Computed values

Task: estimate the HISS result for a Zn vacancy paired with H at an interstitial site (V_Zn–Hᵢ) in InGaZnO₄ [P2/m] (cation-ordered structure, total magnetic moment 1 μB for q = +2 and 0 μB for q = +1).
Answer: offset ΔQ of the potential energy curve minima for charge states +2 and +1 3.30 amu^½ Å and peak atomic displacement for the +2/+1 charge-state pair 0.23 Å

Task: estimate the r2SCAN+rVV10 result for the reaction O-H* + Hf(NMe2)4 → O-Hf(NMe2)3* + HNMe2 (Hf(NMe2)4 = tetrakis(dimethylamido)hafnium) at a full inhibitor layer of aniline (bound by aniline + OH* → C6H6N* + H2O; 4.2 per nm²) on OH-terminated amorphous HfO₂ (6.7 OH nm⁻²) (1.19 nm² of surface per supercell) (remark: not checked against measurements; a surface atom is drawn up, over an unknown barrier; an unconfirmed saddle; one patch of a glass that a learned potential made).
Answer: energy of the transition state with respect to the separated reactants 1.61 eV, transition-state energy relative to the adsorbed state 2.33 eV and TS energy on the inhibited surface relative to that on the uninhibited surface, each at its best site 3.67 eV